Zr3IrCoNiAl3 in P-6 by DFT-HSE06 -> average DOS within approximately ±0.2 eV of the Fermi level 0.319 states/eV per atom
CdPb<sub>2</sub>S<sub>5</sub>Sn<sub>2</sub> in #160 by DFT-HSE06 -> calculated minimum direct band gap 0.597 eV